{"compound": "zinc-blende GaAs", "space_group": "F-43m", "system": "N on As's site next to S on As's site, charge 0, spin 1/2, about Cs symmetry, nucleus: As with 4 Ga at 2.44 to 2.55 Å, 2.55 Å from the atom with the most spin, mean of 2 alike", "method": "DD-PBE0 on HSE06 geometries", "remark": "this charge is never the stable one; probably depends on the cell's size", "arsenic-75 quadrupolar coupling constant C_Q [MHz]": 29.8, "local spin population from Voronoi analysis [electrons]": 0.046}
{"compound": "rutile GeO2", "space_group": "P42/mnm", "system": "As on Ge's site next to As on Ge's site, charge +1, spin 1/2, about C2v symmetry, nucleus: As with 6 O at 1.88 to 2.01 Å, part of the defect and with the most spin", "method": "PBEsol on HSE06 geometries", "remark": "this charge is never the stable one", "arsenic-75 quadrupolar coupling constant C_Q [MHz]": -25.8, "local spin population from Voronoi analysis [electrons]": 0.232}